First-principles data

ZrTi3Te8 (R-3m, #166) by HSE06+D3(BJ) -> N(E) within ~0.4 eV of EF 0.266 states/eV per atom